Calculations on the recoil ejection of O from the surface of adsorbate-free monoclinic HfO2(001) surface after reconstruction (outward normal impulse on the oxygen atom, bound to the surface via 3 hafnium neighbors and recessed 1.59 Å from the highest atom, recoil energy 12.32 eV, one trajectory in a 1.06 nm² cell at 0 K) with r2SCAN molecular dynamics yield an upward displacement of the O atom at 4.47 fs of 0.54 Å, an upward displacement of the O atom at 9.2 fs of 1.08 Å, an upward displacement of the O atom at 13.49 fs of 1.52 Å, an upward displacement of the O atom at 19.48 fs of 2.05 Å, an upward displacement of the O atom at 26.45 fs of 2.58 Å and an upward displacement of the O atom at 33.08 fs of 3.01 Å.